Simulation summary

Q: What does DFT (r2SCAN) give for N4 Nb4 O1 S3 [P1] (remark: doubtful: the cell and its end members may not have kept one structure)?
A: The mixing enthalpy with respect to P21/c NbNO and P21/c NbNS is 66.45 meV/atom.

Q: What does DFT-PBEsol give for N2 Nb2 O1 S1 [P-1]?
A: The mixing enthalpy with respect to P21/c NbNO and P21/c NbNS is 61.11 meV/atom.